(11-2)-oriented Sr2RuTaO6 surface in C2/m, monoclinic by r2SCAN → surface energy 1.46 J/m²
tetragonal PbTiO3 in P4mm, (001) surface by r2SCAN (remark: may be polar) → surface energy 2.24 J/m²
(100)-oriented Ag2TeO3 surface in P21/c, monoclinic by r2SCAN → surface energy 0.27 J/m²
Ho2MgTiO6 in P21/c, (10-1) surface by r2SCAN → surface energy 1.60 J/m²